Calculated properties

formula	symmetry	method	density of states within about 0.4 eV of the Fermi level [states/eV per atom]
hexagonal Zr5Pb3Se	P63/mcm	HISS	0.332